Computed values

Calculations on Ba2AuP (space group Fm-3m, no. 225) with DFT (LDA) yield a mh* (harmonic average over directions) of 0.193 m₀, a Voigt–Reuss–Hill shear modulus of 26.70 GPa, an aggregate Young's modulus Y (VRH) of 67.75 GPa, a C11 of 89.27 GPa and a C12 of 28.57 GPa.

Calculations on K5Li3O4 (space group P-43m) with DFT (r2SCAN) (remark: doubtful) yield a mh* (harmonic average over directions) of 7.385 m₀.

Calculations on ordered ZnSn0.5Ge0.5N2 (space group I-4, no. 82) with DFT (r2SCAN) yield a mh* (harmonic average over directions) of 0.315 m₀.

Calculations on Sc2Se3 (space group Pnma, no. 62) with SCAN yield a mh* (harmonic average over directions) of 0.545 m₀.